Calculated properties

* SrLaFeO4 in Cmcm: PBE+U volume 13.9 Å³ per atom
* MgZnSi2N4 in Pc, under uniaxial strain of +2.4% in the [010] direction: DFT-PBEsol calculated smallest direct gap 3.842 eV